First-principles data

LAK + Landauer transport run on Si at the symmetric tilt GB in hcp Ru with boundary plane (11-24) and tilt axis [1-100], interstitial, 3.1 solute atoms per nm² (remark: the same calculation in r2SCAN missed its lab check on pure metals' clean boundaries; may not be converged) finished: specific resistance added to the clean boundary's = -0.085 fΩ m², specific resistance = 0.664 fΩ m², mean electron reflection probability = 54.0 %, Landauer conductance per area = 0.8131 ×10¹⁵ S/m²
r2SCAN + Landauer transport run on H at the Σ5(001) twist GB in fcc Cu, interstitial, 3.13 solute atoms per nm² (remark: this method missed its lab check on pure metals' clean boundaries; may not be converged) finished: specific resistance added to the clean boundary's = 0.069 fΩ m², specific resistance = 0.227 fΩ m², mean electron reflection probability = 20.1 %, Landauer conductance per area = 0.8842 ×10¹⁵ S/m²